MgSc<sub>2</sub>HfO<sub>6</sub> (magnesium scandium hafnium oxide) in R3 / HSE06 / ρ: 5.580 g/cm³ / average distance from each atom to its closest neighbor: 2.048 Å / unit-cell parameter a: 5.309 Å / c-axis lattice parameter: 14.22 Å / mean Sc–neighbor distance (6 nearest neighbors): 2.126 Å